DFT results

* Al2AsIn3P4 (Imm2, no. 44), (010) face, d_slab = 4.1 Å: HISS calculated minimum vertical band gap 2.595 eV
* CuSbTe (Pnma, no. 62), (110) face, d_slab = 8.2 Å: SCAN+rVV10 ionisation energy 4.93 eV
* Hg3SSe7Zn5 (Pm, no. 6), neutral Zn-site vacancy (VZn) (site 4 of 5), calculated in a cell of 32 atoms: HSE06 calculated largest energy gap near the Fermi level 1.214 eV, calculated energy of the lowest unoccupied state relative to the highest occupied state 0.000 eV
* beta-magnesium molybdate (C2/m, no. 12), Ru substituting for Mg (RuMg) (site 1 of 2), substitution level 1/4: HSE06 calculated energy of the lowest unoccupied state relative to the highest occupied state 2.492 eV